Simulation summary

1. (010)-oriented Rh2O3(II)-type In₂O₃ surface, 11.0 Å film: r2SCAN mean distance to the nearest neighbour 2.111 Å, distance between the film's outermost nuclei 10.48 Å, shortest distance between two atoms 2.012 Å